{"compound": "In6GaP7", "space_group": "Imm2", "system": "neutral Cu interstitial, 28-atom cell", "method": "r2SCAN", "maximum host-atom displacement [Å]": 0.156}
{"compound": "CaLa2Au6", "space_group": "P6/mmm", "method": "vdW-DF2", "remark": "doubtful: it includes the strain energy of another functional's geometry", "ΔE_f [eV per atom]": -0.76}
{"compound": "tetragonal Cu6MnWSe8", "space_group": "P-4m2", "system": "arsenic replacing selenium (As_Se) (next to 3 Cu and 1 Mn), 1 out of 16", "method": "r2SCAN+rVV10", "M_tot per cell [μB]": 5, "maximum site-projected spin moment [μB]": 3.542}
{"compound": "orthorhombic Rb2VCl3F", "space_group": "Immm", "system": "(100) surface, 10.5 Å slab", "method": "BEEF-vdW", "remark": "not the ground state", "maximum site-projected spin moment [μB]": 2.668}
{"compound": "trigonal Li14Cu2O9", "space_group": "P-3", "method": "HSE06", "maximum site-projected spin moment [μB]": 0.738}
{"compound": "triclinic In2Ga3P4Sb", "space_group": "P1", "system": "neutral missing indium atom (V_In) (site 1 of 2), 30-atom supercell", "method": "BEEF-vdW", "maximum site-projected spin moment [μB]": 0.326}
{"compound": "tetragonal CdIn8", "space_group": "I4/mmm", "method": "r2SCAN", "atomic volume [Å³ per atom]": 25.8}
{"compound": "tetragonal Rh2Pt", "space_group": "I4/mmm", "system": "(100) surface, 5.4 Å slab", "method": "r2SCAN+SOC", "calculated E_g [eV]": 0.00}
{"compound": "orthorhombic PuReB2", "space_group": "Pnma", "method": "r2SCAN", "electronic density of states near the Fermi level (within about 0.4 eV) [states/eV per atom]": 0.743, "maximum site-projected spin moment [μB]": 4.497}
{"compound": "tetragonal Pt9NiSi5", "space_group": "I-4m2", "system": "neutral hydrogen in an interstitial position (H_i), 30-atom supercell", "method": "PBEsol", "maximum host-atom displacement [Å]": 0.109}
{"compound": "tetragonal Ag4CuIn", "space_group": "P4/mmm", "system": "(110) surface, 4.2 Å slab", "method": "r2SCAN+D3(BJ)", "remark": "doubtful", "electronic density of states near the Fermi level (within about 0.2 eV) [states/eV per atom]": 0.398}
{"compound": "monoclinic MoNiB2", "space_group": "P2_1/m", "system": "(010) surface, 4.5 Å slab", "method": "LDA", "electronic density of states near the Fermi level (within about 0.2 eV) [states/eV per atom]": 0.717}
{"compound": "wurtz-stannite Cu2ZnSiS4", "system": "rhenium replacing silicon (Re_Si), 1 out of 4", "method": "MS0", "remark": "doubtful: it includes the strain energy of another functional's geometry", "energy of substitution [eV]": 3.29}
{"compound": "Rb2LiCdF6", "space_group": "Fm-3m", "system": "Mg substituting for Li, 1 in 4", "method": "MACE-MPA-0 (machine-learned potential)", "energy of substitution [eV]": -5.34}
{"compound": "monoclinic Ti2MnSe6", "space_group": "C2/m", "system": "indium replacing titanium (In_Ti), 1 out of 6", "method": "rVV10", "electronic density of states near the Fermi level (within about 0.4 eV) [states/eV per atom]": 0.380, "spin polarization ratio near the Fermi energy [%]": 4.49, "M_tot per cell [μB]": 8.774, "maximum site-projected spin moment [μB]": 2.948}
{"compound": "hexagonal SrPtSb", "space_group": "P-6m2", "system": "neutral hydrogen in an interstitial position (H_i), vs. pure elements, 24 atoms/cell", "method": "optPBE-vdW", "defect formation enthalpy ΔH_f [eV]": 0.18}